With DFT-PBEsol, we obtain for tetragonal AlGaS2Te in P43 a bulk modulus K of 28 GPa.

With DFT-PBEsol, we obtain for monoclinic PbCdF4 in C2/m (same cell size and shape as PbCuF4) a bulk modulus K of 56 GPa.

With DFT-r2SCAN, we obtain for Co6AlGaSi4 in P6/mmm a bulk modulus K of 187 GPa.

With GFN1-xTB (tight binding), we obtain for Al4BP5 in I-4m2 a bulk modulus K of 82 GPa.

Calculations on tetragonal CaCdGa3 in I-4m2 with PET-MAD-S 1.6 (machine-learned potential) yield a bulk modulus K of 55 GPa.

With MACE-MPA-0 (machine-learned potential), we obtain for rhombohedral InGa6As7 in R3m a bulk modulus K of 59 GPa.

Calculations on monoclinic RhNiSi3Ge in P21/m with PET-OMat-S (machine-learned potential) yield a bulk modulus K of 139 GPa.

With EAM (force field), we obtain for CoNi in Pmma (at 20 GPa) a bulk modulus K of 250 GPa.

With MACE-MPA-0 (machine-learned potential), we obtain for orthorhombic PbMgSn2Te4 in Cmmm a bulk modulus K of 38 GPa.

Calculations on hexagonal TiMo2AlC2 in P63/mmc with MACE-MPA-0 (machine-learned potential) yield a bulk modulus K of 222 GPa.

With SevenNet-l3i5 (machine-learned potential), we obtain for ThSeF2 in Pmmn (on the lattice of ThSF2) a bulk modulus K of 141 GPa.

Calculations on tetragonal AlTi4W5 in P4/mmm with DFT-PBEsol yield a bulk modulus K of 206 GPa.

Calculations on orthorhombic MnFe3Co3 in Fmm2 with MACE-MPA-0 (machine-learned potential) yield a bulk modulus K of 164 GPa.

With DFT-PBEsol, we obtain for orthorhombic Ni3Ag3Ga2 in Pmmm (same cell size and shape as Ni3Cu3Ga2) a bulk modulus K of 344 GPa.

Calculations on orthorhombic GeSiO4 in Cmmm with DFT-r2SCAN yield a bulk modulus K of 283 GPa.

With DFT-HSE06, we obtain for tetragonal Ti3HfCN3 in P4/mmm a bulk modulus K of 290 GPa.

With SevenNet-l3i5+D3(BJ) (machine-learned potential), we obtain for trigonal NaMgScI6 in P312 a bulk modulus K of 22 GPa.

With PET-OMAD-S (machine-learned potential), we obtain for rhombohedral CsNaInBi in R3m a bulk modulus K of 13 GPa.

With DFT (LDA), we obtain for cubic VCu3 in Pm-3m a bulk modulus K of 171 GPa.

Calculations on cubic MgCo2O4 in Fd-3m with DFT-r2SCAN yield a bulk modulus K of 218 GPa.

With MACE-MPA-0 (machine-learned potential), we obtain for ZrTaV2O6 in R3 a bulk modulus K of 176 GPa.

With MACE-MPA-0 (machine-learned potential), we obtain for monoclinic AgTiTe2 in Cm a bulk modulus K of 48 GPa.

Calculations on cubic Hg3PbTe4 in P-43m with DFT-r2SCAN yield a bulk modulus K of 35 GPa.

Calculations on tetragonal TiZrCN in P4/mmm with DFT-PBEsol yield a bulk modulus K of 263 GPa.